Simulation summary

We ran r²SCAN+rVV10 on a near-interfacial O_i defect in the a-Al₂O₃/single-layer MoS₂ heterostructure (2.1 Å into the amorphous Al2O3 from interface 1, bonded to 1 Al + 1 O at charge +2, bonded to 2 Al + 1 H at charge -2) (remark: one site in one model; shallow levels aren't counted; includes a wider rearrangement of the stack; the defect moves or rebonds away from this site) and found that its stable charge state with the Fermi level at the VBM of monolayer MoS₂ is 2 e and its charge state with the lowest formation energy for E_F at the CBM of ML MoS₂ is -2 e.